| crystal | system | functional | remark | classical hole-capture energy barrier from the crossing of the configuration-coordinate curves, initial charge -2 [eV] |
|---|---|---|---|---|
| monoclinic hafnia | substitutional sodium on the hafnium site (NaHf), μ_tot(q = -1) = 0 μB, μ_tot(q = -2) = 1 μB | r2SCAN | one charge is never the lowest (negative U); one vibration describes it poorly; the host also self-traps holes; from an extrapolated curve; such barriers missed their lab check, and real ones can be far lower | 0.95 |